1. barium lanthanum silver selenide BaLaAgSe3 (Cmcm, orthorhombic), hole carriers: HSE06 + spin-orbit coupling 300 K Seebeck coefficient when doped to 1e+18 carriers per cubic centimeter 485 μV/K, 300 K Seebeck coefficient when doped to 1e+19 carriers per cubic centimeter 292 μV/K, 300 K Seebeck coefficient when doped to 1e+20 carriers per cubic centimeter 130 μV/K, 300 K Seebeck coefficient when doped to 1e+21 carriers per cubic centimeter 37 μV/K
2. Zn3Te2Se (Cc, monoclinic), electron carriers: HSE06 + spin-orbit coupling 300 K Seebeck coefficient when doped to 1e+18 carriers per cubic centimeter -230 μV/K, 300 K Seebeck coefficient when doped to 1e+19 carriers per cubic centimeter -80 μV/K, 300 K Seebeck coefficient when doped to 1e+20 carriers per cubic centimeter -22 μV/K
3. trigonal strontium digermanide, hole carriers: r2SCAN + spin-orbit coupling (remark: The undoped crystal's own electrons and holes change the coefficient by 10 μV/K or more up to 10²⁰ per cm³ at 300 K, up to 10²⁰ at 600 K and up to 10²⁰ at 900 K, and the second set's often at heavier doping and lower temperature too. Those values, of which some even have their sign reversed, hang on the overlap, and on giving electrons and holes the same relaxation time. r2SCAN can close a real gap. HSE06 gives these bands no gap) 300 K Seebeck coefficient when doped to 1e+18 carriers per cubic centimeter -19 μV/K, 300 K Seebeck coefficient when doped to 1e+19 carriers per cubic centimeter -18 μV/K, 300 K Seebeck coefficient when doped to 1e+20 carriers per cubic centimeter -13 μV/K, 300 K Seebeck coefficient when doped to 1e+21 carriers per cubic centimeter 10 μV/K
4. BaNiC2 (Amm2), electrons: HSE06 + spin-orbit coupling 300 K Seebeck coefficient when doped to 1e+18 carriers per cubic centimeter -645 μV/K, 300 K Seebeck coefficient when doped to 1e+19 carriers per cubic centimeter -447 μV/K, 300 K Seebeck coefficient when doped to 1e+20 carriers per cubic centimeter -255 μV/K, 300 K Seebeck coefficient when doped to 1e+21 carriers per cubic centimeter -87 μV/K